crystal	space group	system	functional	result	measured
K2Sn2Si2O7	P-3m1	at 600 K	DFT (r2SCAN)	lattice contribution to the thermal conductivity parallel to a 2.4 W m-1 K-1; lattice thermal conductivity along the b axis 2.4 W m-1 K-1; phonon thermal conductivity parallel to c 1.1 W m-1 K-1	-
Ni2Co(PO4)2	P21	at T = 600 K	r2SCAN+U	lattice thermal conductivity (kL) 3.1 W m-1 K-1; κL (isotopically pure) 3.1 W m-1 K-1; lattice thermal conductivity including grain-boundary scattering (100 nm grains) 2.6 W m-1 K-1; lattice contribution to the thermal diffusivity 0.93 mm²/s; isochoric volumetric heat capacity 3.34 MJ/(m³ K); anharmonic linewidth/frequency (heat-capacity-weighted, %) 3.7	-
BaCaMnTe3	Pnma	at T = 300 K	r2SCAN+rVV10	lattice thermal conductivity (kL) 0.88 W m-1 K-1; κL (isotopically pure) 0.88 W m-1 K-1; lattice thermal conductivity including grain-boundary scattering (100 nm grains) 0.73 W m-1 K-1; lattice contribution to the thermal diffusivity 0.73 mm²/s; isochoric volumetric heat capacity 1.21 MJ/(m³ K); anharmonic linewidth/frequency (heat-capacity-weighted, %) 3.5	-
LiSiBO4	I-4	at T = 600 K	DFT (r2SCAN)	lattice contribution to the thermal conductivity parallel to a 12 W m-1 K-1; lattice thermal conductivity along the b axis 12 W m-1 K-1; phonon thermal conductivity parallel to c 12 W m-1 K-1	-
SrTeO3	P21/c	at T = 600 K	DFT (r2SCAN)	lattice thermal conductivity (kL) 1.1 W m-1 K-1; κL (isotopically pure) 1.2 W m-1 K-1; lattice thermal conductivity including grain-boundary scattering (100 nm grains) 1.0 W m-1 K-1; lattice contribution to the thermal diffusivity 0.51 mm²/s; isochoric volumetric heat capacity 2.26 MJ/(m³ K); anharmonic linewidth/frequency (heat-capacity-weighted, %) 7.6	-
CuAu-ordered InAlAs2	P-4m2	at 300 K	r2SCAN+rVV10	lattice contribution to the thermal conductivity parallel to a 27 W m-1 K-1; lattice thermal conductivity along the b axis 27 W m-1 K-1; phonon thermal conductivity parallel to c 20 W m-1 K-1	-
BiAlCrO6	P42nm	at T = 600 K	DFT (r2SCAN)	lattice thermal conductivity (kL) 4.5 W m-1 K-1; κL (isotopically pure) 4.5 W m-1 K-1; lattice thermal conductivity including grain-boundary scattering (100 nm grains) 3.5 W m-1 K-1; lattice contribution to the thermal diffusivity 1.2 mm²/s; isochoric volumetric heat capacity 3.59 MJ/(m³ K); anharmonic linewidth/frequency (heat-capacity-weighted, %) 3.4	-
La2SiO5	C2/c	at 600 K	DFT (r2SCAN)	lattice thermal conductivity (kL) 1.1 W m-1 K-1; κL (isotopically pure) 1.2 W m-1 K-1; lattice thermal conductivity including grain-boundary scattering (100 nm grains) 1.1 W m-1 K-1; lattice contribution to the thermal diffusivity 0.49 mm²/s; isochoric volumetric heat capacity 2.33 MJ/(m³ K); anharmonic linewidth/frequency (heat-capacity-weighted, %) 7.2	-
YCuZnP2	P3m1	at T = 300 K	DFT (r2SCAN)	lattice contribution to the thermal conductivity parallel to a 7.2 W m-1 K-1; lattice thermal conductivity along the b axis 7.2 W m-1 K-1; phonon thermal conductivity parallel to c 3.0 W m-1 K-1	-
chalcopyrite CdSnP2	I-42d	at T = 300 K	r2SCAN+rVV10	lattice thermal conductivity (kL) 17 W m-1 K-1; κL (isotopically pure) 17 W m-1 K-1; lattice thermal conductivity including grain-boundary scattering (100 nm grains) 5.6 W m-1 K-1; lattice contribution to the thermal diffusivity 11 mm²/s; isochoric volumetric heat capacity 1.49 MJ/(m³ K); anharmonic linewidth/frequency (heat-capacity-weighted, %) 0.48	thermal conductivity 14 W/(m K) (chalcopyrite, 300 K)
Cs3AlTe3	P21/c	at T = 300 K	r2SCAN+rVV10	lattice contribution to the thermal conductivity parallel to a 0.24 W m-1 K-1; lattice thermal conductivity along the b axis 0.19 W m-1 K-1; phonon thermal conductivity parallel to c 0.24 W m-1 K-1	-
AgMgIrF6	P-31c	at T = 600 K	DFT (r2SCAN)	lattice thermal conductivity (kL) 1.1 W m-1 K-1; κL (isotopically pure) 1.1 W m-1 K-1; lattice thermal conductivity including grain-boundary scattering (100 nm grains) 1.0 W m-1 K-1; lattice contribution to the thermal diffusivity 0.39 mm²/s; isochoric volumetric heat capacity 2.80 MJ/(m³ K); anharmonic linewidth/frequency (heat-capacity-weighted, %) 7.6	-